First-principles data

At the TASK on r²SCAN+rVV10 geometries level, a shorted metal-ferroelectric-metal structure of Pca2_1 ZrO2(111) with W-terminated WN(0001) as top and bottom electrodes (6 cation planes thick, NiAs-type WN strained to fit the film, abrupt single-domain model, polarization counted from cubic fluorite) (remark: the same calculation in r2SCAN+rVV10 missed its lab check; includes any change in the interface's bonding) shows an n-type Schottky barrier for P away from the electrode relative to P toward it of -0.66 eV.
At the TASK on r²SCAN+rVV10 geometries level, a BaTiO3(001) thin-film capacitor (polar tetragonal P4mm phase) with Ru-terminated RuAl(001) electrodes at zero bias (short circuit) (16 cation planes thick, ending in TiO2 below and BaO above, CsCl-type RuAl strained to fit the film, abrupt single-domain model, at the bottom electrode) (remark: the same calculation in r2SCAN+rVV10 missed its lab check; the electrode is strained by up to 5.9%; carriers spilled into the film in r2SCAN+rVV10, so barriers and fields reflect a pinned band edge, not the interface; includes any change in the interface's bonding) shows an n-type Schottky barrier for P away from the electrode relative to P toward it of 0.74 eV.
According to r²SCAN+rVV10, tetragonal (P4mm) PbTiO3(001) sandwiched between RuO2-terminated SrRuO3(001) electrodes under short-circuit conditions (17 cation planes thick, ending in PbO, cubic perovskite SrRuO3 strained to fit the film, abrupt single-domain model, with Sr in place of all the outermost cations at its top interface, at the top electrode) (remark: this method missed its lab check; carriers spilled into the film in r2SCAN+rVV10, so barriers and fields reflect a pinned band edge, not the interface; sensitive to spin; a band edge is near the Fermi level in r2SCAN+rVV10, so carriers may spill into the film; includes any change in the interface's bonding) has an n-type Schottky barrier for P away from the electrode relative to P toward it of 1.97 eV, an electron barrier for polarization away from the electrode minus that for polarization toward it, with the difference scaled to a thick film of 3.56 eV and an effective electrode screening length (λ_eff) of 0.172 angstrom.
According to PBEsol with a finer k-mesh on r²SCAN+rVV10 geometries, a wurtzite AlN(0001) capacitor with Ru(0001) electrodes under short-circuit boundary conditions (6 cation planes thick, hcp Ru strained to fit the film, abrupt single-domain model) (remark: the same calculation in r2SCAN+rVV10 missed its lab check; the film is so thin that its interfaces distort its middle; sensitive to the k-mesh; includes any change in the interface's bonding) has an n-type Schottky barrier for P away from the electrode relative to P toward it of -0.13 eV.
According to PBEsol on r²SCAN+rVV10 geometries, a short-circuited Al(111)/wurtzite Al0.67Sc0.33N(0001)/Al(111) capacitor (8 cation planes thick, ordered alloy with zigzag chains of the rarer cation, fcc Al strained to fit the film, abrupt single-domain model, with 1 N removed and 1 O added for each outermost cation at its top interface, at the bottom electrode) (remark: the same calculation in r2SCAN+rVV10 missed its lab check; an electrode reconstructed; carriers spilled into the film in r2SCAN+rVV10, so barriers and fields reflect a pinned band edge, not the interface; includes any change in the interface's bonding) has an n-type Schottky barrier for P away from the electrode relative to P toward it of -0.35 eV.
According to PBEsol on r²SCAN+rVV10 geometries, a T-phase (P4mm) KNbO3 (001) layer between two grounded Pd (001) contacts (17 cation planes thick, ending in NbO2, fcc Pd strained to fit the film, abrupt single-domain model) (remark: the same calculation in r2SCAN+rVV10 missed its lab check; sensitive to the k-mesh; carriers spilled into the film in r2SCAN+rVV10, so barriers and fields reflect a pinned band edge, not the interface; includes any change in the interface's bonding) has an n-type Schottky barrier for P away from the electrode relative to P toward it of 0.34 eV.
According to RPBE on r²SCAN+rVV10 geometries, the short-circuited Ir(111)/Pca2_1-HfO2(001)/Ir(111) heterostructure (8 cation planes thick, fcc Ir strained to fit the film, abrupt single-domain model, polarization counted from cubic fluorite) (remark: the same calculation in r2SCAN+rVV10 missed its lab check; the electrode is strained by up to 6.4%; includes any change in the interface's bonding) has an n-type Schottky barrier for P away from the electrode relative to P toward it of -0.06 eV.
According to PBEsol on r²SCAN+rVV10 geometries, a shorted capacitor of polar (Pca21) HfO2 (001) between W(110) electrodes (6 cation planes thick, bcc W strained to fit the film, abrupt single-domain model, polarization counted from cubic fluorite) (remark: the same calculation in r2SCAN+rVV10 missed its lab check; the film is so thin that its interfaces distort its middle; includes any change in the interface's bonding) has an n-type Schottky barrier for P away from the electrode relative to P toward it of -0.24 eV.
At the r²SCAN+rVV10 level, tetragonal (P4mm) BaTiO3(001) sandwiched between SrO-terminated SrRuO3(001) electrodes under short-circuit conditions (17 cation planes thick, ending in TiO2, at -2.2% biaxial strain, cubic perovskite SrRuO3 strained to fit the film, abrupt single-domain model) (remark: this method missed its lab check; sensitive to spin; a band edge is near the Fermi level in r2SCAN+rVV10, so carriers may spill into the film; includes any change in the interface's bonding) shows an n-type Schottky barrier for P away from the electrode relative to P toward it of 1.28 eV, an electron barrier for polarization away from the electrode minus that for polarization toward it, with the difference scaled to a thick film of 1.72 eV and an effective electrode screening length (λ_eff) of 0.164 angstrom.
According to PBEsol on r²SCAN+rVV10 geometries, a wurtzite-type Zn0.67Mg0.33O(0001) capacitor with N-terminated NbN(111) electrodes at zero bias (8 cation planes thick, ordered alloy with zigzag chains of the rarer cation, rock-salt NbN strained to fit the film, abrupt single-domain model) (remark: the same calculation in r2SCAN+rVV10 missed its lab check; an electrode reconstructed; a band edge is near the Fermi level in r2SCAN+rVV10, so carriers may spill into the film; includes any change in the interface's bonding) has an n-type Schottky barrier for P away from the electrode relative to P toward it of -0.17 eV.
According to PBEsol on r²SCAN+rVV10 geometries, a short-circuited Au(111)/wurtzite ZnO(0001)/Au(111) capacitor (8 cation planes thick, fcc Au strained to fit the film, abrupt single-domain model) (remark: the same calculation in r2SCAN+rVV10 missed its lab check; an electrode reconstructed; carriers spilled into the film in r2SCAN+rVV10, so barriers and fields reflect a pinned band edge, not the interface; includes any change in the interface's bonding) has an n-type Schottky barrier for P away from the electrode relative to P toward it of 0.45 eV.
At the r²SCAN+rVV10 level, the short-circuited Ru(0001)/Pca2_1-Hf0.5Zr0.5O2(111)/Ru(0001) heterostructure (6 cation planes thick, ordered alloy, hcp Ru strained to fit the film, abrupt single-domain model, polarization counted from cubic fluorite, with 1/2 O removed and 1/2 F added for each outermost cation at its top interface, at the bottom electrode) (remark: this method missed its lab check; includes any change in the interface's bonding) shows an n-type Schottky barrier for P away from the electrode relative to P toward it of -0.27 eV, an electron barrier for polarization away from the electrode minus that for polarization toward it, with the difference scaled to a thick film of -0.24 eV and an effective electrode screening length (λ_eff) of -0.033 angstrom.
According to PBEsol with a finer k-mesh on r²SCAN+rVV10 geometries, a shorted capacitor of polar (Pca21) HfO2 (111) between Mo-ended MoN(0001) electrodes (6 cation planes thick, NiAs-type MoN strained to fit the film, abrupt single-domain model, polarization counted from cubic fluorite) (remark: the same calculation in r2SCAN+rVV10 missed its lab check; the electrode is strained by up to 5.9%; includes any change in the interface's bonding) has an n-type Schottky barrier for P away from the electrode relative to P toward it of 0.10 eV.
According to RPBE on r²SCAN+rVV10 geometries, a shorted capacitor of tetragonal (P4mm) BaTiO3 (001) between Pd(001) electrodes (17 cation planes thick, ending in TiO2, fcc Pd strained to fit the film, abrupt single-domain model) (remark: the same calculation in r2SCAN+rVV10 missed its lab check; carriers spilled into the film in r2SCAN+rVV10, so barriers and fields reflect a pinned band edge, not the interface; includes any change in the interface's bonding) has an n-type Schottky barrier for P away from the electrode relative to P toward it of 0.58 eV.
At the PBEsol on r²SCAN+rVV10 geometries level, a wurtzite-type Al0.75Y0.25N(0001) capacitor with Nb-terminated NbN(111) electrodes at zero bias (8 cation planes thick, ordered alloy with zigzag chains of the rarer cation, rock-salt NbN strained to fit the film, abrupt single-domain model) (remark: the same calculation in r2SCAN+rVV10 missed its lab check; the electrode is strained by up to 7.4%; an electrode reconstructed; includes any change in the interface's bonding) shows an n-type Schottky barrier for P away from the electrode relative to P toward it of -0.27 eV.
According to r²SCAN+rVV10, a wurtzite-structured AlN(0001) thin film with boron-terminated ZrB2(0001) top and bottom electrodes shorted together (8 cation planes thick, AlB2-type ZrB2 strained to fit the film, abrupt single-domain model) (remark: this method missed its lab check; includes any change in the interface's bonding) has an n-type Schottky barrier for P away from the electrode relative to P toward it of -1.40 eV, an electron barrier for polarization away from the electrode minus that for polarization toward it, with the difference scaled to a thick film of -1.33 eV and an effective electrode screening length (λ_eff) of -0.044 angstrom.
According to LDA on r²SCAN+rVV10 geometries, a T-phase (P4mm) BaTiO3 (001) layer between two grounded Pt (001) contacts (17 cation planes thick, ending in BaO, at -2% biaxial strain, fcc Pt strained to fit the film, abrupt single-domain model) (remark: the same calculation in r2SCAN+rVV10 missed its lab check; a band edge may be pinned at the Fermi level; includes any change in the interface's bonding) has an n-type Schottky barrier for P away from the electrode relative to P toward it of -0.39 eV.
According to LDA on r²SCAN+rVV10 geometries, a short-circuited Pt(111)/wurtzite Al0.67Sc0.33N(0001)/Pt(111) capacitor (12 cation planes thick, ordered alloy with zigzag chains of the rarer cation, fcc Pt strained to fit the film, abrupt single-domain model) (remark: the same calculation in r2SCAN+rVV10 missed its lab check; includes any change in the interface's bonding) has an n-type Schottky barrier for P away from the electrode relative to P toward it of -0.29 eV.
At the r²SCAN+rVV10 level, a PbTiO3(001) thin-film capacitor (polar tetragonal P4mm phase) with Ni-terminated NiAl(001) electrodes at zero bias (short circuit) (17 cation planes thick, ending in TiO2, CsCl-type NiAl strained to fit the film, abrupt single-domain model) (remark: this method missed its lab check; carriers spilled into the film in r2SCAN+rVV10, so barriers and fields reflect a pinned band edge, not the interface; includes any change in the interface's bonding) shows an n-type Schottky barrier for P away from the electrode relative to P toward it of 1.13 eV, an electron barrier for polarization away from the electrode minus that for polarization toward it, with the difference scaled to a thick film of 1.48 eV and an effective electrode screening length (λ_eff) of 0.072 angstrom.
At the PBEsol on r²SCAN+rVV10 geometries level, a wurtzite-type ZnO(0001) capacitor with N-terminated NbN(111) electrodes at zero bias (8 cation planes thick, rock-salt NbN strained to fit the film, abrupt single-domain model) (remark: the same calculation in r2SCAN+rVV10 missed its lab check; an electrode reconstructed; sensitive to the k-mesh; carriers spilled into the film in r2SCAN+rVV10, so barriers and fields reflect a pinned band edge, not the interface; includes any change in the interface's bonding) shows an n-type Schottky barrier for P away from the electrode relative to P toward it of -0.51 eV.
At the RPBE on r²SCAN+rVV10 geometries level, a shorted capacitor of wurtzite AlN (0001) between CoAl(110) electrodes (8 cation planes thick, CsCl-type CoAl strained to fit the film, abrupt single-domain model) (remark: the same calculation in r2SCAN+rVV10 missed its lab check; includes any change in the interface's bonding) shows an n-type Schottky barrier for P away from the electrode relative to P toward it of -0.50 eV.
At the r²SCAN+rVV10 level, a shorted capacitor of wurtzite Al0.67Sc0.33N (0001) between Ti-ended TiN(111) electrodes (8 cation planes thick, ordered alloy with zigzag chains of the rarer cation, at -1% biaxial strain, rock-salt TiN strained to fit the film, abrupt single-domain model) (remark: this method missed its lab check; the electrode is strained by up to 6.5%; includes any change in the interface's bonding) shows an n-type Schottky barrier for P away from the electrode relative to P toward it of -1.11 eV, an electron barrier for polarization away from the electrode minus that for polarization toward it, with the difference scaled to a thick film of -1.03 eV and an effective electrode screening length (λ_eff) of -0.040 angstrom.
According to PBEsol with a finer k-mesh on r²SCAN+rVV10 geometries, the short-circuited W(110)/Pca2_1-Hf0.5Zr0.5O2(001)/W(110) heterostructure (8 cation planes thick, ordered alloy, bcc W strained to fit the film, abrupt single-domain model, polarization counted from cubic fluorite) (remark: the same calculation in r2SCAN+rVV10 missed its lab check; includes any change in the interface's bonding) has an n-type Schottky barrier for P away from the electrode relative to P toward it of -0.23 eV.
At the PBEsol with a finer k-mesh on r²SCAN+rVV10 geometries level, a shorted capacitor of polar (Pca21) ZrO2 (001) between Re(0001) electrodes (8 cation planes thick, hcp Re strained to fit the film, abrupt single-domain model, polarization counted from cubic fluorite) (remark: the same calculation in r2SCAN+rVV10 missed its lab check; the electrode is strained by up to 6.0%; includes any change in the interface's bonding) shows an n-type Schottky barrier for P away from the electrode relative to P toward it of -0.52 eV.
At the PBEsol on r²SCAN+rVV10 geometries level, a T-phase (P4mm) PbTiO3 (001) layer between two grounded Pt (001) contacts (17 cation planes thick, ending in PbO, at -3% biaxial strain, fcc Pt strained to fit the film, abrupt single-domain model) (remark: the same calculation in r2SCAN+rVV10 missed its lab check; a band edge may be pinned at the Fermi level; includes any change in the interface's bonding) shows an n-type Schottky barrier for P away from the electrode relative to P toward it of 0.72 eV.
At the PBEsol with a finer k-mesh on r²SCAN+rVV10 geometries level, the short-circuited Ag(111)/Pca2_1-Hf0.5Zr0.5O2(001)/Ag(111) heterostructure (8 cation planes thick, ordered alloy, fcc Ag strained to fit the film, abrupt single-domain model, polarization counted from cubic fluorite) (remark: the same calculation in r2SCAN+rVV10 missed its lab check; includes any change in the interface's bonding) shows an n-type Schottky barrier for P away from the electrode relative to P toward it of -0.15 eV.
According to TASK on r²SCAN+rVV10 geometries, the short-circuited Mo(110)/Pca2_1-Hf0.5Zr0.5O2(001)/Mo(110) heterostructure (8 cation planes thick, ordered alloy, bcc Mo strained to fit the film, abrupt single-domain model, polarization counted from cubic fluorite, with 1/2 O removed and 1/2 N added for each outermost cation at its top interface, at the top electrode) (remark: the same calculation in r2SCAN+rVV10 missed its lab check; includes any change in the interface's bonding) has an n-type Schottky barrier for P away from the electrode relative to P toward it of 0.17 eV.
At the TASK on r²SCAN+rVV10 geometries level, a shorted metal-ferroelectric-metal structure of Pca2_1 Hf0.5Zr0.5O2(001) with Ti-terminated TiN(111) as top and bottom electrodes (8 cation planes thick, ordered alloy, rock-salt TiN strained to fit the film, abrupt single-domain model, polarization counted from cubic fluorite, with 1/2 O removed for each outermost cation at its top interface, at the top electrode) (remark: the same calculation in r2SCAN+rVV10 missed its lab check; includes any change in the interface's bonding) shows an n-type Schottky barrier for P away from the electrode relative to P toward it of 0.47 eV.
At the RPBE on r²SCAN+rVV10 geometries level, a shorted capacitor of wurtzite Al0.75Sc0.25N (0001) between Si-ended CoSi2(111) electrodes (8 cation planes thick, ordered alloy with zigzag chains of the rarer cation, fluorite-type CoSi2 strained to fit the film, abrupt single-domain model) (remark: the same calculation in r2SCAN+rVV10 missed its lab check; an electrode reconstructed; includes any change in the interface's bonding) shows an n-type Schottky barrier for P away from the electrode relative to P toward it of -0.45 eV.
According to PBEsol with a finer k-mesh on r²SCAN+rVV10 geometries, the Ir(111)/Pca2_1-Hf0.5Zr0.5O2(111)/Ir(111) junction in short circuit (8 cation planes thick, ordered alloy, fcc Ir strained to fit the film, abrupt single-domain model, polarization counted from cubic fluorite) (remark: the same calculation in r2SCAN+rVV10 missed its lab check; includes any change in the interface's bonding) has an n-type Schottky barrier for P away from the electrode relative to P toward it of -0.12 eV.
At the RPBE on r²SCAN+rVV10 geometries level, tetragonal (P4mm) BaTiO3(001) sandwiched between VO2-terminated SrVO3(001) electrodes under short-circuit conditions (17 cation planes thick, ending in BaO, cubic perovskite SrVO3 strained to fit the film, abrupt single-domain model) (remark: the same calculation in r2SCAN+rVV10 missed its lab check; carriers spilled into the film in r2SCAN+rVV10, so barriers and fields reflect a pinned band edge, not the interface; includes any change in the interface's bonding) shows an n-type Schottky barrier for P away from the electrode relative to P toward it of 0.57 eV.
According to PBEsol with a finer k-mesh on r²SCAN+rVV10 geometries, a short-circuited Pd(111)/wurtzite GaN(0001)/Pd(111) capacitor (8 cation planes thick, fcc Pd strained to fit the film, abrupt single-domain model) (remark: the same calculation in r2SCAN+rVV10 missed its lab check; includes any change in the interface's bonding) has an n-type Schottky barrier for P away from the electrode relative to P toward it of 0.18 eV.